Calculated properties

Calculations on diffusion of the pair of substitutional W and a vacancy on Si sites along the (110) twin boundary in MnP-type NiSi with GGA-PBEsol (remark: not checked against measurements) yield a defect segregation energy, E_seg, from the NiSi bulk to the boundary (negative for attraction) of -1.80 eV.